First-principles data

## Al2CuSrSi (space group C2)
PBEsol results
remark: doubtful: it relaxed to a cell whose proportions differ from the given one's by over 8%
average volume per atom: 18.9 Å^3/atom

## ordered Mg0.5Zn0.5O (space group Pmmn), at 8 GPa
PET-OMat-S (machine-learned potential) results
average volume per atom: 9.5 Å^3/atom